Q: What does LDA give for CaIrO3-type iron sesquioxide?
A: The average DOS within approximately ±0.2 eV of the Fermi level is 1.217 states/eV per atom, the DOS spin polarization near EF is -45.74 % and the highest spin magnetic moment among all atomic sites is 3.641 μ_B.
In experiments on Fe2O3 (α, corundum, R-3c), the ordered moment is 5 μB (for Fe, approximate, neutron diffraction).

Task: estimate the WC result for tetragonal Cd4Co3Fe (P4/mmm).
Answer: average DOS within approximately ±0.2 eV of the Fermi level 1.583 states/eV per atom, DOS spin polarization near EF -79.86 % and highest spin magnetic moment among all atomic sites 2.525 μ_B

Q: What does PBEsol give for tetragonal SnAlAg4Sb2 (P-4m2)?
A: The average DOS within approximately ±0.2 eV of the Fermi level is 0.331 states/eV per atom.

Task: estimate the optB88-vdW result for tetragonal Co5Sc4Mg (P4/mmm) (with the lattice vectors of MgV4Co5) (remark: doubtful).
Answer: average DOS within approximately ±0.2 eV of the Fermi level 0.365 states/eV per atom